LAK ΔSCF on r²SCAN geometries gives a Ga atom (neighbours O at 1.84, 1.86 and 1.89 Å; H at 1.53 Å; nearest metal Zn at 2.85 Å; 1.53 Å from the defect) at an O vacancy holding one H (charge -1; as H on metal; the missing O was bonded to 2 In and 1 Ga; nearest metals In at 1.6 Å, In at 2.0 Å, In at 2.9 Å, In at 3.5 Å and Ga at 3.5 Å) in amorphous InGaZnO4 of low density (5.24 g/cm³) (remark: not checked against measurements; a learned potential made the glass; metals trap two of the electrons, and in HSE06 such forms are almost never as stable as charge +1; without the cell's charged background, about 0.2 eV higher per unit of positive charge) a gallium 2p core-level binding energy minus its mean value in the film without defects of 0.34 eV.